Simulation summary

When GeGa2Se2Te2 [I-4m2] (on the lattice of GeSc2Se2Te2) is calculated with r²SCAN, the density of states within about 0.2 eV of the Fermi energy is 0.426 states/eV per atom. We ran AM05 on Sr2ZrRuO6 [I4/m] (+3.6% uniaxial strain along [100], other dimensions held) and found that its density of states within about 0.2 eV of the Fermi energy is 0.288 states/eV per atom, its spin polarisation of the electronic states near the Fermi level is -79.68 % and its highest spin moment of any atom is 1.302 μ_B. When Ti2NbCN2 [P-3m1] is calculated with PBEsol (remark: doubtful: the k-mesh, or the interpolation on it, may be too coarse), the density of states within about 0.2 eV of the Fermi energy is 0.358 states/eV per atom. We ran PBE on the Mn-Fe-Ni compound Mn3Fe2Ni5 [P4/mmm] ((001)-plane biaxial strain: +0.75%) and found that its density of states within about 0.2 eV of the Fermi energy is 0.893 states/eV per atom, its spin polarisation of the electronic states near the Fermi level is -61.33 %, its highest spin moment of any atom is 3.491 μ_B, its E_strained − E_unstrained is 0.602 meV atom⁻¹ and its mean in-plane normal stress in the tension-positive convention is 1.505 GPa.